First-principles data

When H₃PO₄-assisted hydrolysis of the Si–O bond in SiF₃-OTi(OH)₃ (titanium silicate cluster model) in aqueous solution (3 additional explicit H₂O, etchant at 1 mol L⁻¹, associative reaction path) is calculated with LC-ωPBE-D3(BJ)/SMD//B3LYP-D4 (remark: this method missed its lab check; the metal has fewer neighbors than in many solids, so may react far more easily than its film; the metal may hold too few waters; forms with a further bridge, which can be much lower, were left out), the free energy of activation ΔG_act (25 °C, max. rise from reactants or any prior minimum, even off-path) is 50.8 kJ/mol and the common logarithm of the transition-state theory (TST) rate per bond per second in 1 molar etchant at 25 °C is 3.9. We ran DLPNO-CCSD(T)/CBS//B3LYP-D4 plus ωB97M-V/SMD solvation on Al-N bond oxidation in an aqueous medium with H₂O₂ as the oxidizing agent (AlN represented by an AlCl₂(H₂O)-NH₂ cluster) (3 additional explicit water molecules, 1 M etchant, stepwise oxidation) (remark: this method missed its lab check; B3LYP-D4 and ωB97M-V disagree, so the saddle may be misplaced; the metal has fewer neighbors than in many solids, so may react far more easily than its film; the metal may hold too few waters; ωB97M-V's barriers on metals are below measured ones) and found that its Gibbs free energy barrier at 25 °C (largest rise from the reactants or any preceding minimum) is 164.5 kJ/mol and its common logarithm of the transition-state theory (TST) rate per bond per second in 1 molar etchant at 25 °C is -16.0. When the aqueous cleavage of the Si-C bond of Si(OH)3-CH3 (a cluster model of a low-k organosilicate) by HF (4 further explicit waters, etchant at 1 mol/L, associative path) is calculated with ωB97M-V/C-PCM//B3LYP-D4 (remark: this method missed its lab check), the Gibbs free energy barrier at 25 °C (largest rise from the reactants or any preceding minimum) is 172.3 kJ/mol and the common logarithm of the transition-state theory (TST) rate per bond per second in 1 molar etchant at 25 °C is -17.4. When the wet-etch step in which H₃PO₄ in water breaks the Ge-O bond of the GeO₂ cluster model Ge(OH)₃-OGe(OH)₃ (3 additional explicit H₂O, etchant at 1 mol L⁻¹, alternative pathway (associative) rather than the lowest found) is calculated with ωB97M-V/SMD//B3LYP-D4 (remark: this method missed its lab check), the Gibbs free energy barrier at 25 °C (largest rise from the reactants or any preceding minimum) is 41.7 kJ/mol. We ran ωB97M-V/C-PCM//B3LYP-D4 on the aqueous Ti(OH)₂F-OTi(OH)₃ + H₂O₂ reaction (Ti–O cleaved, etchant O–O bond preserved, TiO₂ cluster model) (3 additional explicit water molecules, 1 M etchant, alternative to the lowest pathway found, incoming group binds to the metal first) (remark: this method missed its lab check; the metal has fewer neighbors than in many solids, so may react far more easily than its film; the metal may hold too few waters; ωB97M-V's barriers on metals are below measured ones; forms with a further bridge, which can be much lower, were left out) and found that its Gibbs free energy barrier at 25 °C (largest rise from the reactants or any preceding minimum) is 48.6 kJ/mol. We ran PBE0-D3(BJ)/SMD//B3LYP-D4 on Ge-H scission by NH₂O⁻ (aq., Ge(SiH₃)₃-H cluster for SiGe) (3 additional explicit H₂O, etchant at 1 mol L⁻¹, associative reaction path) (remark: this method missed its lab check; ωB97M-V's barriers for Ge and SiGe are far above those from measured etch rates) and found that its Gibbs free energy barrier at 25 °C (largest rise from the reactants or any preceding minimum) is 126.3 kJ/mol and its common logarithm of the transition-state theory (TST) rate per bond per second in 1 molar etchant at 25 °C is -9.3. We ran ωB97M-V/SMD//B3LYP-D4 on the aqueous cleavage of the Si-O bond of Si(OH)3-OH by OH⁻ with N(CH3)4⁺ (extra explicit H2O: 3, etchant: 1 mol/L, preassociated, mechanism: associative) (remark: this method missed its lab check) and found that its Gibbs free energy barrier at 25 °C (largest rise from the reactants or any preceding minimum) is 49.7 kJ/mol and its log10(k_Eyring/s⁻¹) per bond at 25 °C with 1 mol/L pre-associated etchant is 4.1. When H₂O₂-mediated Ga-N cleavage of cluster Ga(OH)F(H₂O)-NHGa(OH)₂(H₂O) (modelling GaN) in aqueous solution, O-O bond kept (explicit solvation by 3 further H2O, 1 mol dm⁻³ etchant, mechanism in which the metal first coordinates the new ligand) is calculated with ωB97M-V/SMD//B3LYP-D4 (remark: this method missed its lab check; the metal has fewer neighbors than in many solids, so may react far more easily than its film; the metal may hold too few waters; ωB97M-V's barriers on metals are below measured ones; forms with a further bridge, which can be much lower, were left out), the Gibbs free energy barrier at 25 °C (largest rise from the reactants or any preceding minimum) is 67.3 kJ/mol and the common logarithm of the transition-state theory (TST) rate per bond per second in 1 molar etchant at 25 °C is 1.0.